La3FeAl3Si2 [P-62m], (10-10) surface, 12.2 Å film | LDA | density of states within about 0.2 eV of the Fermi level: 0.402 states/eV per atom
TaIr5 [Cmmm], (100) surface, 7.7 Å film | HSE06 (remark: doubtful: it includes the strain energy of another functional's geometry) | surface energy: 3.63 J/m2
La<sub>3</sub>Pt<sub>2</sub> [R-3], V<sub>La</sub> (q = 0) defect (5-fold site), 30-atom cell | r²SCAN (remark: doubtful: a label or description may not fit the structure that was computed) | density of states within about 0.4 eV of the Fermi level: 0.858 states/eV per atom
MgHg<sub>4</sub>Se<sub>2</sub>S<sub>2</sub>Te [C2] | PBE0 (remark: doubtful: it includes the strain energy of another functional's geometry) | energy of mixing from MgHg4S4Te and MgHg4Se4Te in the I-4m2 structure: -7.821 meV/atom
KAuS<sub>3</sub> [C2/c], (001) face, 13.8 Å film | HISS | ionization potential: 5.79 eV
PtAuB<sub>2</sub> [F222] | LAK (remark: doubtful: it includes the strain energy of another functional's geometry) | energy of mixing from PtB and AuB in the I4/mmm structure: 69.73 meV/atom
Ga<sub>4</sub>Al<sub>3</sub>P<sub>7</sub> [Imm2] | TASK | calculated widest gap near the Fermi level: 2.336 eV | calculated gap between filled and empty levels: 2.336 eV
Bi<sub>2</sub>Se<sub>2</sub>Te [R3m], free-standing 2D crystal, 1 layer | r2SCAN+D4 | hole mass (harmonic mean over directions): 0.419 m_e
ZnSnSb<sub>2</sub> [I-42d] | GGA-PBEsol | lattice constant a: 6.277 Å | lattice constant c: 12.62 Å | density: 5.712 g/cm³ | mean distance to the nearest neighbour: 2.676 Å | mean distance from Zn to its 4 nearest neighbours: 2.625 Å [experimental value: a = 6.273, c = 12.546 Å (chalcopyrite, 298 K), density = 5.752 g/cm³ (chalcopyrite, X-ray)]
Cs3Ag2Cl3Br2 [I4/mmm], (100) surface, 10.2 Å film | HSE06 | ionization potential: 5.80 eV
BaY2O2 [I4/mmm], (100) surface, 7.9 Å film | r²SCAN | work function: 2.32 eV
Sr4Mg3Al [P4/mmm], neutral Sr-on-Mg antisite (8-fold site), 32-atom cell, from the pure elements | PET-MAD-S 1.6 (machine-learned potential) | formation energy: 0.65 eV
BaPdGa [P6<sub>3</sub>/mmc] | HSE06 | density of states within about 0.4 eV of the Fermi level: 0.665 states/eV per atom
CaTl<sub>3</sub> [Pm-3m], B<sub>i</sub> (q = 0) defect, 32-atom cell, Ca-rich | GGA-PBEsol | formation energy: 2.33 eV
CaBi, slab model of the (10-10) surface, about 13 Å thick | GGA-PBEsol | lattice constant a: 4.846 Å | lattice constant b: 6.633 Å | mean distance to the nearest neighbour: 3.187 Å | height between the outermost atoms: 10.45 Å
chalcopyrite CuInS<sub>2</sub>, Zr<sub>Cu</sub> defect, 1 in 8 | GGA-PBEsol | calculated gap between filled and empty levels: 0.000 eV
RuNi<sub>3</sub>Si<sub>8</sub> [Fmmm], As<sub>Si</sub> defect, 1 in 16 | GGA-PBEsol | density of states within about 0.4 eV of the Fermi level: 0.221 states/eV per atom
Ti<sub>6</sub>Al<sub>2</sub>O [P-3m1], (0001) face, 4.6 Å film | r²SCAN | calculated band gap: 0.00 eV
HfTa<sub>3</sub>C<sub>4</sub> [Cmmm], V<sub>C</sub> (q = 0) defect (next to 1 Hf and 5 Ta), 32-atom cell, from the pure elements | r2SCAN+D3(BJ)-ATM | formation energy: 0.89 eV
WRu<sub>2</sub> [I4<sub>1</sub>/amd] | MVS | density of states within about 0.4 eV of the Fermi level: 0.770 states/eV per atom
Ag<sub>5</sub>Cu<sub>4</sub> [R3], Cd<sub>Ag</sub> defect (site 1 of 3), 1 in 20 | GGA-PBEsol | density of states within about 0.4 eV of the Fermi level: 0.283 states/eV per atom
Sc<sub>6</sub>NiGa<sub>5</sub> [Cmmm], (010) face, 6.9 Å film | HSE06 (remark: doubtful: it includes the strain energy of another functional's geometry) | surface energy: 1.23 J/m2
trirutile Li<sub>2</sub>GeF<sub>6</sub>, (001) face, 8.8 Å film | N12 (remark: doubtful: it includes the strain energy of another functional's geometry) | surface energy: 0.24 J/m2
Li2ZnSiS4 [I-4] | HSE06 | formation energy: -1.15 eV/atom
Sc<sub>2</sub>Ni<sub>2</sub>In [P4/mbm], (100) face, 10.6 Å film | PET-MAD-S 1.6 (machine-learned potential) | surface energy: 1.59 J/m2
CsCl-type RhIn | GGA-PBEsol | density of states within about 0.4 eV of the Fermi level: 0.508 states/eV per atom
Ag<sub>3</sub>Al [P-6m2] | GGA-PBEsol | formation energy: -0.07 eV/atom
NbSi2 [P3112] | GGA-PBEsol | density of states within about 0.4 eV of the Fermi level: 0.327 states/eV per atom
Ti<sub>2</sub>FePt [P4/mmm], Ta<sub>Ti</sub> defect, 1 in 16 | GGA-PBEsol | density of states within about 0.4 eV of the Fermi level: 0.902 states/eV per atom
Pt<sub>13</sub>Ni<sub>3</sub> [Amm2], V<sub>Pt</sub> (q = 0) defect (site 6 of 7), 32-atom cell, Ni-rich | HSE06 (remark: doubtful: it includes the strain energy of another functional's geometry) | formation energy: 0.21 eV
Nb2Ni3Si [P63/mmc], (10-10) surface, 8.3 Å film | GGA-PBEsol | surface energy: 2.71 J/m2
palmierite-type Ba3Nb2O8 [R-3m], Sb substituting for Nb, 1 in 4 | LDA (remark: doubtful: it includes the strain energy of another functional's geometry) | substitution energy: 6.02 eV